First-principles data

formula & space group & case & method & result \\
\hline
Zr4TiN5 & C2/m & +3% biaxial strain in the (001) plane, other dimensions held & PBE & average distance from each atom to its closest neighbor 2.246 Å; minimum first-shell coordination distance d_min of Ti 2.240 Å; d_max from Ti to its first coordination shell 2.297 Å \\
Be12Cr & I4/mmm & using the Be12Ta cell parameters & PBEsol & average distance from each atom to its closest neighbor 2.173 Å; average Cr-site bond length (20 nearest neighbors) 2.656 Å \\
Ga7SbAs8 & Pm & using the Ga7AlAs8 cell parameters & r2SCAN & average distance from each atom to its closest neighbor 2.427 Å; average Sb-site bond length (4 nearest neighbors) 2.741 Å \\
1T-NbTe2 & P-3m1 & shear strain of +3.38% between the [1-100] and [0001] directions & PBE+D3(BJ) & average distance from each atom to its closest neighbor 2.784 Å; minimum first-shell coordination distance d_min of Te 2.784 Å; d_max from Te to its first coordination shell 2.797 Å \\